Simulation summary

Task: estimate the transition-state theory on PBEsol with r2SCAN+rVV10's prefactor result for a single Ni adatom on Au(100) (remark: the same calculation in r2SCAN+rVV10 missed its lab check on barriers).
Answer: rate per path of hopping in the easiest direction (25 °C) 7.2e-08 s⁻¹, rate per path of hopping in the easiest direction (100 °C) 0.00069 s⁻¹, rate per path of hopping in the easiest direction (250 °C) 24 s⁻¹ and rate per path of hopping in the easiest direction (400 °C) 7700 s⁻¹